Calculated properties

rev-vdW-DF2 run on Cl adsorbed on Al/Ru-terminated RuAl(110), 1.3 Cl atoms per nm², energetically preferred site finished: maximum displacement of the host atoms = 0.10 Å, elastic energy of the host crystal = 0.10 eV
rev-vdW-DF2 run on atomic oxygen occupying a subsurface interstice of the stepped Rh(211) facet, least strongly bound atom of the O adlayer (9.9 nm⁻², 7 per cell), lowest-energy site at a depth of 2.15 to 4.3 Å, other adatoms remaining on the surface finished: magnitude of the largest host-atom displacement from all O in the simulation cell = 0.39 Å, host-lattice strain energy per cell due to all O atoms = 2.88 eV
rev-vdW-DF2 run on F in a subsurface interstitial site below the Al-terminated (110) face of TiAl in the γ phase, indices of the four-atom cell, the most weakly bound atom of an adsorbed layer of 4.4 F atoms/nm² (3 per cell), with the others left on the surface, most stable site up to 2.15 Å deep finished: magnitude of the largest host-atom displacement from all F in the simulation cell = 0.64 Å, host-lattice strain energy per cell due to all F atoms = 1.67 eV